melilite-type Ba2ZnGe2O7, antimony dopant on a germanium site, 1 in 4 by DFT (r2SCAN) -> energy of substitution 2.5 eV
scheelite-type hafnium orthosilicate [I4_1/a, #88], (001) surface plane, 10.5 Å film by DFT (PBEsol) -> VBM depth below vacuum 7.5 eV
Ca3MgCl8 [C2/m] by PBE+D3(BJ) -> average volume per atom 26 A^3/atom
Fe2CoNi [P4/mmm, #123], (110) surface plane, 8.1 Å film by WC -> workfunction 4.7 eV
GeIn2Te4 [R3m, #160], free-standing 2D crystal, 2 layers by r2SCAN+rVV10 -> cleaving energy 0.3 J/m²
Nb4CN3 [Cm, #8], neutral vacant niobium site (next to 1 C and 5 N), 24-atom cell, from the pure elements by RPBE (remark: doubtful: it includes the strain energy of another functional's geometry) -> E_f 3.2 eV
As4S3Se3 [Cm, #8], free-standing 2D crystal, 2 layers by r2SCAN+rVV10 (remark: doubtful) -> VBM depth below vacuum 5.2 eV
GeBi2Se2Te2 [R-3m, #166], (10-11) surface plane, 10.7 Å film by PET-OMat-S (machine-learned potential) -> surface energy γ 0.1 J/m²
Pb5SSe2Te2 [R3m, #160], (11-20) surface plane, 6.6 Å film by DFT (r2SCAN) -> conduction band minimum below the vacuum level 3.9 eV
SrZrO2 [R3m, #160], (11-20) surface plane, 7.3 Å film by DFT (PBE) (remark: doubtful: it includes the strain energy of another functional's geometry) -> surface energy γ 0.5 J/m²
L12 Pt3Mn [Pm-3m] by RPBE -> density of states within about 0.2 eV of the Fermi energy 0.801 states/eV per atom, mean carrier speed at the Fermi energy 4.169 10⁵ m/s, DOS spin polarization near EF 20.66 %, largest on-site spin moment 3.816 μB [measured: ordered moment = 3.6 μB (Cu3Au type, for Mn, 77 K, atomically ordered)]
ScSbSe2Te [R3m, #160] by PBE+D3(BJ) -> calculated lowest direct band-gap energy E_dir 0.657 eV